Calculated properties

orthorhombic Na2PdPtIn(1 0 0) surface (space group Imm2, no. 44) was studied in RPBE (remark: on (100), C next to Pd and Pt, O to In and Na), where its RPBE activation energy for CO2* dissociation equals 1.83 eV, its RPBE activation energy for CO2 dissociation from the gas phase equals 1.37 eV, its E_ads(dissociated CO2, adjacent fragments, RPBE) equals 1.30 eV and its ETS for CO2 dissociation in RPBE equals 1.37 eV.